First-principles data

- YBiI6 (space group C2): r²SCAN+rVV10 V/N 43.0 A^3/atom
- Ba4Cu6F19 (space group I23): r²SCAN+U V/N 14.3 A^3/atom
- Cs2Li2HfTe4 (space group C222): r²SCAN+rVV10 V/N 37.1 A^3/atom
- Ca3Y4S8 (space group C2/m): DFT (r2SCAN) V/N 23.2 A^3/atom